Computed values

We ran r²SCAN+rVV10 on the band of the bend of OH bonded to Si (the higher in wavenumber of 2 such; one mode per cell) at the reacting site before the step O-Ru(C5H5)* + H2O → O-Ru(OH)* + CpH (earlier: RuCp2 binds at O-H and loses Cp as CpH) on hydroxylated α-cristobalite SiO2(101) (single silanols, 4.9 OH/nm²) (1.6 nm² per periodic cell) (remark: such values missed their lab check in r2SCAN+rVV10) and found that its harmonic frequency is 1046 cm⁻¹.
When the band of the twist of NH2 bonded to Hf and Si (mixed with the rock of NH2 bonded to Hf and Si; the lower in wavenumber of 2 such; 2 modes per cell) at the reacting site after the step N-HfCl3* + N2H4 → N-HfCl2(NHNH2)* + HCl (earlier: HfCl4 binds at N-H and loses Cl as HCl) on (0001)-oriented β-Si3N4 with 6.0 NH2 and 6.0 NH surface species per nm² (1.5 nm² per periodic cell) is calculated with r²SCAN+rVV10 (remark: such values missed their lab check in r2SCAN+rVV10; the product may have lower forms), the intensity-weighted band center in the harmonic approximation is 885 cm⁻¹ and the harmonic frequency with H replaced by D is 716 cm⁻¹.
We ran PBEsol on the band of the Ga-O stretch of OH bonded to Ga (one mode per cell) at the reacting site before the step O-H* + SiH3(NiPr2) → O-SiH3* + HNiPr2 on OH-terminated amorphous InGaZnO4 (6.9 OH nm⁻²) (1.2 nm² per periodic cell) (remark: such values missed their lab check in r2SCAN+rVV10; one small patch, and a learned potential made the glass) and found that its harmonic frequency is 669 cm⁻¹.